hydroxylated α-Al2O3(0001), with 15.3 bridging OH per nm², C atom (in C8H8O2Ru; bonded to H, 2 C and Ru; C-C 1.41 to 1.45 Å, C-Ru 2.19 Å; one of 2 alike) of the adsorbed product of the step Ru(chd)(CO)3 → Ru(chd)(CO)2* + CO (chd = 1,3-cyclohexadiene), coverage 0.73 per nm² by HSE06 ΔSCF on r2SCAN+rVV10 geometries (remark: not checked against measurements; the product may have lower forms) → core-level C 1s binding-energy shift (relative to C bonded to H, 2 C and Ru in gaseous Ru(chd)(CO)3, 1.43, 1.51 and 2.22 Å from its heavy neighbours) -0.82 eV
amorphous phase of In-Ga-Zn-O with 4:2:3 cation stoichiometry, O atom (bonded to 2 In and 2 Zn; 3.70 Å from the defect) at interstitial H (charge -1; as H on metal; nearest metals In at 1.9 Å, In at 1.9 Å, Zn at 3.5 Å, Zn at 3.5 Å and In at 3.6 Å) by r2SCAN meta-GGA (remark: such values missed their lab check; a learned potential made the glass; usually not the lowest form at this charge; includes a lasting rearrangement of the glass) → ¹⁷O NMR quadrupolar coupling parameter C_Q 2.91 MHz, asymmetry parameter of the nuclear quadrupole interaction 0.49
a single Cu adatom on one layer of pseudomorphic Ru on Ta(110) by r2SCAN+rVV10 (remark: this method missed its lab check on metal adatoms; the slab's magnetism may be an artefact; the clean slab's structure differs between functionals; the added element's arrangement is assumed) → adsorption energy relative to the free atom (negative = bound) -3.820 eV
amorphous phase of In-Ga-Zn-O with 1:4:1 cation stoichiometry, O atom (bonded to 1 In and 1 Ga at 1.80 to 2.03 Å), no defects, quench #2 by r2SCAN meta-GGA (remark: such values missed their lab check; a learned potential made the glass) → ¹⁷O NMR quadrupolar coupling parameter C_Q 5.14 MHz, asymmetry parameter of the nuclear quadrupole interaction 0.52
beta-gallium(III) oxide in C2/m, substitutional Mg on the Ga site (MgGa), octahedral Ga site, -1 charge state, free-carrier scattering neglected, defect concentration 1×10²⁰ cm⁻³ by PBEsol (partly with r2SCAN force constants) + T-matrix and Boltzmann transport (remark: the same calculation in r2SCAN missed its lab check on dopants that give free carriers; the defect's scattering is probably a little low; the longest shear waves are probably too slow) → ⟨τph-def⁻¹⟩ at 1 THz 0.067 ns⁻¹
CH3N(CH3)CH2CH2NCH3* → CH3N(CH3)CH2CH2NCH2* + H* on the Si-terminated CoSi2(111) surface by RPBE//rev-vdW-DF2 → activation barrier relative to the adsorbed reactant 1.28 eV
a-SiO2 (4.1 OH/nm²), reaction Mo(CO)6 → Mo(CO)5* + CO at a full inhibitor layer of benzotriazole (bound by benzotriazole + OH* → C6H4N3* + H2O; 2.1 per nm²), 1.45 nm² supercell by rev-vdW-DF2//r2SCAN+rVV10 (remark: not checked against measurements; one patch of a glass that a learned potential made; the slab has a lower form) → apparent activation energy relative to the separated reactants 0.86 eV, activation barrier from the adsorbed state 1.44 eV, ΔETS, inhibited minus uninhibited surface, each at its best site 0.34 eV, ΔE_rxn (separated reactants → adsorbed products) 0.48 eV, overall energy change of reaction from isolated reactants to isolated products 0.68 eV
Se + Y system (two neutral atoms in free space), lowest-energy electronic solution found, interaction potential in units of the bare nucleus–nucleus Coulomb energy by scalar-relativistic r2SCAN (remark: not checked against measurements) → screening function χ at an internuclear separation of 2.2 Å -0.000524